DFT results

Crystal	Symmetry	System	Functional	Remark	Result	measured
monoclinic TiNi2Si2O8	P21, monoclinic	-	r²SCAN+U	-	maximum local moment m_max 1.71 Bohr magnetons; volume magnetization μ0M 0.00 T; E(lowest non-FM order) − E(FM) -3 meV per magnetic atom	-
trigonal CuSbTe	P3m1, trigonal	-	revTPSS	-	density 6.95 g/cm³; electronic density of states at the Fermi level N(EF) 0.38 per eV per atom	-
tetragonal TaScSi2O8	I-4m2, tetragonal	-	r²SCAN0	-	average volume per atom 10 Å^3/atom	-
Li7MgBi	P3m1	(01-13) surface	r²SCAN+rVV10	-	surface energy per unit area 0.7 J/m^2	-
monoclinic Mo3TiZn4O12	Cm, monoclinic	-	DD-RSH-CAM with spin-orbit coupling	-	computed band gap 3.0 eV	-
tetragonal SnK4S4	P-421c, tetragonal	-	HSE06	-	computed band gap 3.5 eV	-
rhombohedral Ti3H	R3m, rhombohedral	-	r2SCAN	-	formation energy per atom -0.2 eV/atom	-
orthorhombic Cu3AsS4	Pmn21, orthorhombic	-	the study of doping limits (r²SCAN, against HSE06's band edges)	-	p-type pinning energy relative to the VBM -1.12 eV; n-type dopability limit below the conduction-band minimum (CBM) 0.36 eV	-
orthorhombic Zr9Ce3C8N4	Pmm2, orthorhombic	-	r2SCAN	the magnetic order is undecided	magnetic moment per atom 0.0 μ_B/atom	-
rhombohedral In2CaSe4	R-3m, rhombohedral	-	an optimally tuned hybrid (PBE-based, with a spin-orbit correction)	-	offset of the lowest direct gap above the band gap, calculated with the optimally tuned hybrid 0.00 eV	-
CsRaBiTeO6	P42/mmc	-	r2SCAN	-	computed smallest direct band-gap energy Eg,dir 2.26 eV	-
trigonal Ta2Sb3S4	P-3m1, trigonal	-	r²SCAN+D4	-	magnetic moment per atom 0.0 μ_B/atom	-
(101)-oriented orthorhombic Cr2B surface	Fddd, orthorhombic	-	r2SCAN	-	surface energy per unit area 3.2 J/m^2	-
Tm2ZrN3	P-3m1	-	r2SCAN	4f moments left out	magnetic moment per atom 0.0 μ_B/atom	-
hexagonal Cu18Mg4LaBa	P-6m2, hexagonal	compare: mixture	RPBE	-	RPBE equilibrium volume 16.09 Å^3/atom; formation energy computed using the RPBE functional -0.114 eV/atom	-
tetragonal Zn12Y	I4/mmm, tetragonal	-	r2SCAN	-	computed band gap 0.0 eV	-
Mo2ReIr2B3	P3m1	-	r2SCAN	-	magnetic moment per atom 0.0 μ_B/atom	-
Pr3SbSe3	R3c	-	r²SCAN+rVV10	4f moments left out	magnetic moment per atom 0.0 μ_B/atom	-
hexagonal Pd2Ge	-	-	r2SCAN	-	density 10.50 g/cm³; ΔE vs. competing phases -65 meV atom⁻¹; atomisation energy per atom 4.55 eV/atom; electronic density of states at the Fermi level N(EF) 0.21 per eV per atom	density = 10.69 g/cm³ (Fe2P type, X-ray density)
monoclinic ReMo7Mg23CuN32	Cm, monoclinic	-	r²SCANh	-	formation energy per atom -0.9 eV/atom	-
tetragonal Al2MnSi	P4/nmm, tetragonal	-	r²SCAN, for its lowest face	-	surface energy 1.06 J/m^2; Φ 4.07 eV	-
ZnSnP2	Cm	-	r2SCAN	-	formation energy per atom -0.2 eV/atom	ZnSnP2 (I-42d): formation enthalpy = -86.6 kJ/mol
orthorhombic BaSi	P212121, orthorhombic	-	r²SCANh	-	computed band gap 0.5 eV	-
tetragonal Zn5SeS4	I-4m2, tetragonal	-	r2SCAN	-	computed band gap 2.4 eV	-